First-principles data

Crystal	Symmetry	System	Method	Result
Al₃NbPd₂	P4/mmm	-	PBEsol+DMFT	largest screened d-shell local moment in the paramagnetic phase 0.111 Bohr magnetons; maximum equal-time d-shell moment 1.715 Bohr magnetons; effective mass enhancement 1.049
InSSb₃Se₄Te	Cm	-	rVV10	computed energy gap 0.15 eV
Au₂S₂SeSn	Cmc2₁	-	r2SCAN	lowest zone-center optical phonon frequency (negative if imaginary) 29.86 cm⁻¹
AlB₂ (aluminum diboride)	P6/mmm	[11-20] axis strained uniaxially by +2.4%	SG4	D(E) averaged from about 0.2 eV below to about 0.2 eV above EF 0.124 states/eV per atom; strain energy 8.162 meV/atom; uniaxial stress (tension positive) 12.57 GPa